DFT results

With r2SCAN, we obtain for a neutral Co vacancy defect in orthorhombic NbCoP [No. 62] (Co-rich conditions) an E_form of 0.87 eV.

With r2SCAN, we obtain for a neutral Zn vacancy defect in orthorhombic ZnInAlO₄ [No. 63] (Zn-rich conditions) an E_form of 5.85 eV.